First-principles data

| compound | case | theory | remark | quadrupole coupling C_Q of ⁶⁷Zn [MHz] |
|---|---|---|---|---|
| a-InGaZnO4 (cooling rate 270 K/ps) | Zn atom (bonded to 4 O; to 5 O without the defect; 2.82 Å from the defect) at interstitial H (charge -1; as a hydroxyl; nearest metals Ga at 2.5 Å, Zn at 2.6 Å, Zn at 2.7 Å, In at 2.7 Å and Zn at 2.8 Å) | HSE06 on r²SCAN geometries | such values missed their lab check; a learned potential made the glass; it may ionize in a larger cell; metals trap two of the electrons, and in HSE06 such forms are almost never as stable as charge +1; includes a lasting rearrangement of the glass | -25.4 |